the splitting of surface-bound N2H4 into 2 surface-bound NH2 fragments on rhodium(211) with a pre-existing chlorine coverage of 5.6 atoms per nm² (surface cell area 1.07 nm²) was studied in rev-vdW-DF2, where its breaking N–N bond length in the transition state equals 2.57 Å, its ν‡ (magnitude of the imaginary frequency, fixed slab) equals 99 1/cm, its total net Bader charge of the adsorbed species in the TS geometry equals -0.18 e and its ΔZPE‡ (forward) equals -0.21 eV.